Computed values

- the gas-phase ligand exchange Ir(acac)(CO)2 + TiCl4 → IrCl(CO)2 + Ti(acac)Cl3, acac: acetylacetonate: r2SCAN-D4//ωB97X-D3(BJ) (remark: not checked against measurements) ΔHTS (298 K, singlet, step 2 of 2, vs. separated reactants) -33.8 kJ mol⁻¹
- the gas-phase ligand exchange Ni(tmeda)Cl2 + SiH3N(CH3)2 → Ni(N(CH3)2)(tmeda)Cl + SiH3Cl, tmeda: tetramethylethylenediamine: ωB97X-D3(BJ) d(Ni-Cl) for the reacting bond of reactant 1 2.21 Å, Mayer bond order in reactant 1 of the Ni–Cl bond involved in the reaction 0.83, q_Hirshfeld(Ni) in the first reactant 0.28 e, Si–N interatomic distance for the bond undergoing reaction in the second reactant 1.72 Å, Si–N Mayer bond order in the second reactant (reacting bond) 1.11, net atomic charge of Si in the second reactant from Hirshfeld analysis 0.34 e
- Co(iPr-amd)2 adsorbed on Co/Si-terminated CoSi(100) precovered with 2.6 CH3 per nm², 1.56 nm² cell, iPr-amd: N,N'-diisopropylacetamidinate: optB88-vdW//rev-vdW-DF2 (remark: the same calculation in rev-vdW-DF2 missed its lab check on clean surfaces; a bond is so stretched that an adsorbate may be little more than its pieces; close to its periodic image, so may depend on the cell's size) change in E_ads with respect to the pristine surface (positive = less strongly bound) 0.88 eV
- charge-compensated Ho-doped tetragonal HfO2 (P42/nmc) with Ho on 12.5% of cation sites and vacancies on 3.12% of O sites, zero external stress, random alloy modelled by one Hf28Ho4O62 SQS: HSE06 hybrid DFT (remark: not checked against measurements; the tetragonal cell is distorted, and is tetragonal only on average; the cell is held, and may deform if free) direction-averaged optical permittivity 4.35
- bare SnO2(110) in the rutile structure, ordered monolayer of the phosphonic acid C11H25O4P (R-PO(OH)2 → RPO3H* + H*, R = 11-hydroxyundecyl, H* on a surface anion): optB88-vdW on rev-vdW-DF2 geometries (remark: this kind of calculation missed its lab check; sensitive to the slab's thickness; at one density or more, not every molecule is bonded to the surface; at one density or more, a proton has passed between the heads, so the equation gives their average form; at one density or more, protons moved, so the layer isn't quite the equation's product) surface coverage that minimizes the energy per molecule (out of 2.33, 3.11 and 4.66) 2.33 molecules/nm²
- TiN(111) slab capped by a complete layer of NH in place of the next N plane, N atom (in C4H12NSi; bonded to 2 C and Si) of the adsorbed product of the step N-H* + SiH2(NEt2)2 → N-SiH2(NEt2)* + HNEt2, coverage 1.08 × 10¹⁴ cm⁻²: r2SCAN on r2SCAN+rVV10 geometries (remark: an idealized termination; the product may have lower forms; the hole is probably overscreened in this small cell) final-state partial charge on N from Bader analysis, including the charge of the core hole -1.32 e, core-hole-induced increase in the adsorbate's Bader electron count (overestimates CT) 0.37
- organosilicate glass (SiCOH) with 25% of the bridging O atoms replaced by CH2 (Si32C16O48H32 supercell), reaction Si-O + H2S → Si-SH + H-O of one molecule with one Si-O bond, at a typical Si–O–Si linkage of 144°, breaking bond 1.63 Å, target Si bonded to 4 O, leaving O to 2 Si: transition-state theory on r2SCAN+rVV10 (remark: not checked against measurements; the glass is a bond-switching model; no tunnelling or back reaction) log10 of the attempt frequency in s⁻¹ at 25 °C, including the zero-point energy factor 9.4, base-10 logarithm of the unimolecular rate constant in s⁻¹ for reaction of the pre-reactive complex at 400 °C -10.1, log10 of the rate in s⁻¹, normalized per bond, at the equilibrium gas loading for 1 bar and 400 °C -12.8, log10 of the attempt frequency in s⁻¹ at 400 °C, including the zero-point energy factor 9.9, base-10 logarithm of the unimolecular rate constant in s⁻¹ for reaction of the pre-reactive complex at 900 °C -1.5, log10 of the rate in s⁻¹, normalized per bond, at the equilibrium gas loading for 1 bar and 900 °C -5.2
- layered hexagonal (held flat) AlN with In on 16.7% of the cation sites and La on 16.7% of the cation sites, stress-free, one quasi-random Al32In8La8N48 cell: r2SCAN+rVV10 volume/cation 25.02 Å³, c/a 1.353
- a bilayer of PtSSe (Se-Pt-S from the bottom) on PtSe2 in AbC BcA stacking, sites lettered from the bottom, anions in capitals, strained to a common lattice: optB86b-vdW (remark: not checked against measurements) VBM relative to the vacuum level above -6.160 eV, conduction band edge Ec relative to the vacuum level on the upper side -5.304 eV
- SiO2/Si(001) stack compressed biaxially by 1.5%, Si atom (bonded to 3 Si at 2.36 to 2.38 Å; 0.0 Å from the defect's centre; 0.5 Å into the Si from the interface) at a Si dangling bond (backed by three Si) (charge -1; 0.5 Å into the Si from the interface) in a stack: HSE06 ΔSCF (remark: atoms' shifts narrowly missed their lab check; one small model of the interface; the frozen core made Si's shifts 12% too large in test molecules) defect-induced shift in the Si 2p binding energy of the same atom -1.56 eV
- bare β-Si3N4 (0001) surface, Si atom (bonded to 4 O, and to N of the surface) of intact adsorbed Si(OEt)4, coverage 0.67 × 10¹⁴ cm⁻²: HSE06 ΔSCF on r2SCAN+rVV10 geometries (remark: not checked against measurements; the surface is metastable, as it has a lower form; partly dissociated, with a bond stretched by over 18%) core-level Si 2p3/2 binding-energy shift (relative to Si bonded to 4 O in gaseous Si(OEt)4) 1.11 eV
- Al(CH3)3 adsorbed on Al-terminated RuAl(100) with 2.5 EtCp groups per nm² adsorbed beforehand, slab cell with a surface area of 1.61 nm²: r2SCAN+rVV10//rev-vdW-DF2 (remark: the same calculation in rev-vdW-DF2 missed its lab check on clean surfaces; the clean surface's cell may differ in width; it binds differently on the clean surface) change in E_ads with respect to the pristine surface (positive = less strongly bound) 0.92 eV